Simulation summary

formula	symmetry	system	theory	result	lab value
Mo3S4Te4Ti	P3m1, #156	-	r²SCAN+D3(BJ)	unit-cell parameter a 3.382 angstrom; cell length c 26.36 angstrom; theoretical density 6.197 g cm⁻³; mean NN distance 2.546 angstrom; d_min(S–first shell) 2.374 angstrom; distance from sulfur to the furthest atom in its first coordination sphere 2.458 angstrom	-
ordered Sr0.75Ca0.25S	Cmmm, #65	-	DFT-r2SCAN	unit-cell parameter a 8.431 angstrom; lattice constant b 11.92 angstrom; cell length c 4.215 angstrom; theoretical density 3.381 g cm⁻³; mean NN distance 2.954 angstrom; average distance from Sr to its 6 nearest neighbors 2.998 angstrom	-
AuHfZr4	P4/mmm, #123	-	DFT-r2SCAN	unit-cell parameter a 3.226 angstrom; cell length c 12.71 angstrom; theoretical density 9.293 g cm⁻³; mean NN distance 3.079 angstrom; average distance from Au to its 12 nearest neighbors 3.063 angstrom	-
AsBiCa2K2	P4mm, #99	-	DFT-r2SCAN	unit-cell parameter a 5.240 angstrom; cell length c 8.084 angstrom; theoretical density 3.308 g cm⁻³; mean NN distance 3.178 angstrom; d_min(Bi–first shell) 3.183 angstrom; distance from bismuth to the furthest atom in its first coordination sphere 3.449 angstrom	-
BaPt2Cd2	I4/mmm	at 3 GPa	DFT-r2SCAN	unit-cell parameter a 4.365 angstrom; cell length c 12.05 angstrom; theoretical density 10.89 g cm⁻³; mean NN distance 2.818 angstrom; mean distance between the cadmium site and the 4 closest atoms 2.775 angstrom	-
F6HgNa3	R3, #146	-	DFT-r2SCAN	unit-cell parameter a 5.731 angstrom; cell length c 15.04 angstrom; theoretical density 4.466 g cm⁻³; mean NN distance 2.207 angstrom; d_min(F–first shell) 2.178 angstrom; distance from fluorine to the furthest atom in its first coordination sphere 2.377 angstrom	-
ZnN2F2	C2/m	at 2 GPa	rVV10	unit-cell parameter a 5.548 angstrom; lattice constant b 3.192 angstrom; theoretical density 3.333 g cm⁻³; mean NN distance 1.688 angstrom; d_min(F–first shell) 2.077 angstrom; distance from fluorine to the furthest atom in its first coordination sphere 2.084 angstrom	-
cotunnite hafnia	-	-	DFT-r2SCAN	unit-cell parameter a 5.541 angstrom; lattice constant b 3.317 angstrom; cell length c 6.468 angstrom; theoretical density 11.76 g cm⁻³; mean NN distance 2.138 angstrom; average distance from Hf to its 9 nearest neighbors 2.263 angstrom	HfO2 (tetragonal, P42/nmc): density = 10.01 g/cm³ (high-temperature phase)
MgS2SeZn2	I-4m2, #119	-	DFT-PBEsol	unit-cell parameter a 3.922 angstrom; cell length c 16.67 angstrom; theoretical density 3.861 g cm⁻³; mean NN distance 2.375 angstrom	-
rutile GeO2	P42/mnm	-	DFT-PBEsol	unit-cell parameter a 4.426 angstrom; cell length c 2.887 angstrom; theoretical density 6.144 g cm⁻³; mean NN distance 1.885 angstrom; average distance from Ge to its 6 nearest neighbors 1.896 angstrom	a = 4.395, c = 2.852 Å (argutite (tetragonal)), density = 6.239 g/cm³ (tetragonal, 298 K)
ordered AlP0.5As0.5	Pmc21, #26	+0.5% uniaxial strain parallel to [100]	DFT-r2SCAN	unit-cell parameter a 3.953 angstrom; lattice constant b 6.798 angstrom; cell length c 6.458 angstrom; theoretical density 3.059 g cm⁻³; mean NN distance 2.393 angstrom; d_min(P–first shell) 2.370 angstrom	-
Al2As2InP	I-4m2, #119	at a pressure of 1 GPa	DFT-r2SCAN	unit-cell parameter a 4.043 angstrom; cell length c 17.18 angstrom; theoretical density 4.136 g cm⁻³; mean NN distance 2.448 angstrom; d_min(As–first shell) 2.442 angstrom; distance from arsenic to the furthest atom in its first coordination sphere 2.594 angstrom	-
Cu3IrMg4	P4/mmm, #123	-	DFT-r2SCAN	unit-cell parameter a 4.418 angstrom; cell length c 6.161 angstrom; theoretical density 6.628 g cm⁻³; mean NN distance 2.687 angstrom	-
rock-salt GaN	Fm-3m	-2% biaxial strain in the (111) plane	DFT-HSE06	unit-cell parameter a 4.163 angstrom; theoretical density 7.714 g cm⁻³; mean NN distance 2.081 angstrom; d_min(Ga–first shell) 2.081 angstrom; distance from gallium to the furthest atom in its first coordination sphere 2.081 angstrom; (111) out-of-plane strain 0.676 %	unstrained GaN (P63mc): density = 6.15 g/cm³ (298 K)
AlHRbSb	R3m, #160	-	DFT-r2SCAN	unit-cell parameter a 4.400 angstrom; cell length c 19.81 angstrom; theoretical density 3.528 g cm⁻³; mean NN distance 2.215 angstrom	-
Pb3S2Se2Sn	Cmmm, #65	-	DFT-r2SCAN	unit-cell parameter a 8.540 angstrom; lattice constant b 12.10 angstrom; cell length c 4.269 angstrom; theoretical density 7.247 g cm⁻³; mean NN distance 3.004 angstrom	-